DFT results

| compound | system | functional | remark | stable charge state q at E$_F$ = E$_V$ (amorphous InGa$_3$Zn$_2$O$_8$) [e] | most stable charge state when E$_F$ lies at the CBM of a-InGa$_3$Zn$_2$O$_8$ [e] |
|---|---|---|---|---|---|
| near-interfacial V_O defect with one H atom added, a-Al$_2$O$_3$ on a-InGa$_3$Zn$_2$O$_8$ | depth in a-InGa$_3$Zn$_2$O$_8$ = 4.9 Å, relative to interface 1 | TASK | one site in one model; shallow levels aren't counted; the passivant doesn't stay bonded at the defect; includes a wider rearrangement of the stack; its depth differs with its charge | 3 | 1 |
| an O vacancy with added N near the interface of amorphous HfO2 on amorphous InGa3Zn2O8 | 1.0 Å into the amorphous HfO2 from interface 1 | HISS | one site in one model; shallow levels aren't counted; includes a wider rearrangement of the stack | 4 | -1 |